| formula | space group | case | functional | remark | result |
|---|---|---|---|---|---|
| hexafluoroacetylacetone (enol) adsorbed on amorphous SiO2 with 4.1 F per nm² | - | coverage 0.69 per nm², intact | rev-vdW-DF2//r2SCAN+rVV10 | not checked against measurements; one small patch, and a learned potential made the glass; the surface is metastable, as it has a lower form | adsorption energy E_ads (negative = exothermic) -0.69 eV |
| gas-phase dissociation Zr(NCO)(OMe)3⁺ → Zr(OMe)3⁺ + NCO | - | - | ωB97M-V//ωB97X-D3(BJ) | not checked against measurements | reaction energy for dissociation at 0 K 1.66 eV |
| second transition state in the aqueous cleavage of the Ga-O bond of Ga(OH)2(H2O)-OIn(OH)2(H2O) (a cluster model of an oxide of In, Ga, Zn or Sn, such as IGZO or ITO) by H3PO4 | - | 3 further explicit waters, etchant at 1 mol/L, a path on which the metal first binds the new group; at this point: Ga-O breaks | B3LYP-D4/C-PCM | - | Ga–O_LG distance (LG: leaving group) 2.789 angstrom; magnitude of the unstable-mode frequency 81 cm⁻¹ |
| amorphous InGaZnO4 generated with a cooling rate of 3 K/ps | - | O atom (bonded to 1 In, 1 Ga and 1 Zn; 3.03 Å from the defect) at an O vacancy holding one H (charge -1; as H on metal; the missing O was bonded to 1 In, 1 Ga and 2 Zn; nearest metals Ga at 1.7 Å, Zn at 1.9 Å, In at 2.4 Å, Zn at 2.5 Å and Ga at 3.5 Å) | LAK on r2SCAN geometries | such values missed their lab check; a learned potential made the glass; it may ionize in a larger cell; metals trap two of the electrons, and in HSE06 such forms are almost never as stable as charge +1 | C_Q(¹⁷O) 4.62 MHz |
| a-In-Zn-O (cation ratio In:Zn = 5:1) | - | Zn atom (neighbours O at 1.84, 1.88 and 1.97 Å; nearest metal In at 3.20 Å; 3.71 Å from the defect) at interstitial H (charge +1; as a hydroxyl; nearest metals In at 2.4 Å, In at 2.5 Å, In at 2.6 Å, In at 2.8 Å and In at 3.3 Å) | DFT-r2SCAN | such values missed their lab check; a learned potential made the glass | ⁶⁷Zn quadrupolar coupling constant C_Q 55.4 MHz; electric field gradient asymmetry parameter 0.39 |
| β-Ga2O3 | C2/m | vacancy of O next to interstitial H, on the O site with 3 Ga neighbours at a mean 1.91 Å, net spin 1 μB at charge +2 and 0 μB at charge +1, in a metastable form at charge +2 | DD-r2SCAN + one-dimensional multiphonon theory with HSE06 coupling | one charge is never the lowest (negative U); the pair isn't bound at some charges; the host also self-traps holes; from an extrapolated curve; the repulsion is overstated; such values missed their lab check badly, and real capture can be far faster | hole capture cross-section σ_p at 300 K via direct multiphonon emission, defect charge q = +1 before capture 4.4e-20 cm² |
| a stack of amorphous Al2O3 between W(110) electrodes with 6.2 more O per nm² | - | interface 2 | DFT-r2SCAN | one small model of the interface; the same calculation in HSE06 failed its lab check | electron Schottky barrier height at the metal/oxide interface 1.24 eV |
| Si(100)-(2×1) with two H atoms per dimer, one at each end | - | O atom (in O2S; bonded to S, and to Si of the surface) of reacted SO2 (inserted into a surface Si-Si bond), adsorbed at an areal density of 0.85/nm² | PBEsol ΔSCF on r2SCAN+rVV10 geometries | not checked against measurements; other products may be lower | O 1s core-electron binding energy shift (ΔCEBE) relative to O bound to S in an isolated SO2 molecule -3.58 eV |